Compound & Symmetry & System & Method & Remark & Result \\
\hline
decomposition of surface-bound SiHOC(CH₃)(CHC(CH₃)(O)) to adsorbed acetylacetonate and adsorbed SiH on rhodium (100) & - & acac: acetylacetonate & r2SCAN+rVV10//rev-vdW-DF2 & the same calculation in rev-vdW-DF2 missed its lab check; the barrier may be too low, as DFT didn't follow the whole path & Ea from the adsorbed reactant 0.45 eV \\
m-zirconium dioxide & - & scandium substituting for zirconium paired with scandium substituting for zirconium, charge -1, spin 1/2, about C1 symmetry, nucleus: O with 3 Zr at 2.05 to 2.20 Å, 2.72 Å from the atom with the most spin & r2SCAN on HSE06 geometries & this charge is never the stable one; in a test radical the isotropic part was over 25% off the all-electron value & a_iso(¹⁷O) -13.0 MHz; ¹⁷O anisotropic HFCC A_aniso (A∥ = A_iso + 2A_aniso) -10.5 MHz \\
wurtzite aluminum nitride & P6₃mc, no. 186 & oxygen substituting for nitrogen paired with lithium substituting for aluminum, charge +1, spin 1, about Cs symmetry, nucleus: N with 3 Al at 1.86 Å and 1 Li at 1.98 Å, 3.28 Å from the atom with the most spin & HSE06 & - & smallest-magnitude principal value of the ¹⁴N hyperfine tensor 1.62 MHz; intermediate-magnitude principal value of the ¹⁴N hyperfine tensor 2.89 MHz; A(¹⁴N) principal value (largest in magnitude) 11.0 MHz; core polarisation term of the ¹⁴N isotropic HFCC -3.39 MHz \\
reaction Ni(iPr-dad)2(g) + 1/2 Si2Cl6(g) + 3/2 H2(g) → NiSi(s) + 2 CH3C(CH2)NH2(g) + 2 CH2CNH(g) + 3 C2H4(g) + 3 HCl(g) & - & iPr-dad: 1,4-diisopropyl-1,4-diazabutadiene & RPBE//rev-vdW-DF2 & this method missed its lab check, putting depositions too far uphill & reaction energy (electronic) 4.99 eV; thermodynamic driving force as ΔG of reaction at 200 °C, each gas at 1 bar -1.49 eV; thermodynamic driving force as ΔG of reaction at 300 °C, each gas at 1 bar -2.72 eV; thermodynamic driving force as ΔG of reaction at 400 °C, each gas at 1 bar -3.94 eV \\